hydrogen interstitial (H_i) in amorphous InGaZnO₄ by HSE06 (relaxed in HSE06) + transition-state theory with r²SCAN prefactors (remark: a learned potential made the glass; the activation energy is too high, to judge by measurements) → standard deviation among samples of the activation energy of the defect diffusivity D, charge +1, 100 to 400 °C 0.15 eV
clean Cu(111), bis(cyclopentadienyl)ruthenium adsorbed on a full inhibitor layer of acetylacetone (enol) (bound by Hacac → C5H7O2* + ½ H2; 2.7 per nm²), surface cell area 1.48 nm² by r²SCAN+rVV10 (remark: not checked against measurements; the inhibitors move aside, over an unknown barrier) → non-dissociative adsorption energy (negative if bound) -0.59 eV
gas-phase dissociative ionization e⁻ + Mg(NEtMe)(OH) → Mg(NEtMe) + OH⁺ + 2 e⁻ by PBE0-D3(BJ)//ωB97X-D3(BJ) (remark: not checked against measurements) → thermodynamic energy threshold E_thr at 0 K 17.40 eV
tetragonal (P42/nmc) ZrO₂:Sr with Sr at a cation-site fraction of 3.12% and compensating V_O at an O-site fraction of 1.56%, -1% biaxial strain relative to the polar phase's (001) plane, lowest-energy orientation for this phase, one Zr₃₁SrO₆₃ SQS cell by DFT-LDA (remark: the same calculation in r2SCAN+rVV10 missed its lab check) → energy above the polar Pca2_1 film 4.0 meV per formula unit
gas-phase reaction HfCp2Cl2 + Si(O)(OSiH3)2 → Hf(OSi(OSiH3)2(cyclo[CHCHCHCHCH]))CpCl2, second reactant: a molecular model of a silanone, which is an Si=O; surface modeled: silica by transition-state theory with Eckart tunneling on PBE0-D3(BJ)//ωB97X-D3(BJ) (remark: not checked against measurements) → log10 rate constant (cm3 molecule-1 s-1, 100 °C, high-P limit) -21.5, log10 rate constant (cm3 molecule-1 s-1, 200 °C, high-P limit) -20.5, log10 rate constant (cm3 molecule-1 s-1, 300 °C, high-P limit) -19.7, log10 rate constant (cm3 molecule-1 s-1, 400 °C, high-P limit) -19.2
pristine TiN(100), surface Ti atom (bonded to 5 N, and to N of the adsorbate; 0.1 Å below the adsorbate-free surface's top heavy atom) beside intact adsorbed NF3, surface coverage 0.86 nm⁻² by r²SCAN+rVV10 (remark: at best metastable, as a reacted form is lower) → distance from Ti to its nearest bonded N neighbour 2.04 angstrom, length of the longest titanium–nitrogen bond 2.13 angstrom, Ti–N bond length to the adsorbate 2.39 angstrom
the gas-phase reaction Lu(NH2)3 → Lu(NH2)2 + NH2 by PBE0-D3(BJ) → length of the Lu-N bond to the dissociating ligand before dissociation 2.109 angstrom, Wiberg-Mayer bond order to the leaving group (total) 0.98, relaxed bond stiffness (inverse compliance) of the bond being cleaved 249 N/m, total Bader charge of the departing ligand in the reactant complex -0.71 e, ΔE_elec for dissociation into unrelaxed fragments 400 kJ mol⁻¹
alpha-Al₂O₃, Al-site Ir, uncharged defects at 1E20/cm3, mean over crystal directions by r²SCAN + T-matrix and Boltzmann transport (remark: this method missed its lab check) → loss of lattice thermal conductivity (LTC) at room temperature 35 %, thermal resistivity increment ΔW (300 K) 14 m K/kW